Calculated properties

We ran ωB97M-V/SMD//B3LYP-D4 on peroxyacetic acid oxidation of the Si-Si bond in Si(OH)3-Si(SiH3)2GeH3, a cluster model of SiGe, in water (with 3 extra water molecules treated explicitly, 1 mol L⁻¹ etchant, oxidation via a multistep mechanism) (remark: this method missed its lab check) and found that its electronic energy change from the isolated reactants to the product complex is -580.6 kJ/mol.

We ran ωB97M-V/SMD//B3LYP-D4 on the splitting in aqueous solution, by the F⁻ anion with the NH4⁺ cation, of the Si–N bond in the Si(NHSiH3)(NH2)2-NHSiH3 cluster used to model silicon nitride (3 additional explicit water molecules, 1 M preassociated etchant, associative pathway) (remark: this method missed its lab check) and found that its electronic energy change from the isolated reactants to the product complex is -107.7 kJ/mol.

We ran ωB97M-V/SMD//B3LYP-D4 on HF-mediated aqueous cleavage of the Si-O bond, deposited-SiO2 cluster model Si(OH)3-OC2H5 (extra explicit waters: 3, etchant: 1 M, mechanism: associative) (remark: this method missed its lab check) and found that its electronic energy change from the isolated reactants to the product complex is -66.9 kJ/mol.

We ran ωB97M-V/SMD//B3LYP-D4 on the aqueous cleavage of the Si-N bond of SiH(OH)2-NHSiH3 (a cluster model of silicon nitride) by F⁻ with NH4⁺ (3 further explicit waters, etchant at 1 mol/L, its parts already together, associative path) (remark: this method missed its lab check) and found that its electronic energy change from the isolated reactants to the product complex is -68.4 kJ/mol.

We ran ωB97M-V/SMD//B3LYP-D4 on the attack of aqueous F⁻, accompanied by NH4⁺, on SiGe (modeled by the SiH3-GeH3 cluster) with rupture of the Si–Ge bond (3 additional explicit water molecules, 1 M preassociated etchant, associative pathway) (remark: this method missed its lab check) and found that its electronic energy change from the isolated reactants to the product complex is -76.3 kJ/mol.

We ran ωB97M-V/SMD//B3LYP-D4 on OH⁻-mediated Si–Si scission of SiF3-Si(SiH3)2GeH3 (a cluster representing SiGe) in aqueous medium (extra explicit waters: 3, etchant: 1 M, mechanism: associative) (remark: this method missed its lab check) and found that its electronic energy change from the isolated reactants to the product complex is -243.2 kJ/mol.

When the attack of two HF molecules in water that cleaves the W–O bond of WO2(OH)-OWO2OH (a molecular model of WO3) (via initial addition of the incoming ligand to the metal, 1 M etchant as a preformed complex, 3 added explicit waters) is calculated with ωB97M-V/SMD//B3LYP-D4 (remark: this method missed its lab check; includes the metal's uptake of water; the metal may hold too few waters; forms with a further bridge, which can be much lower, were left out), the electronic energy change from the isolated reactants to the product complex is -129.4 kJ/mol.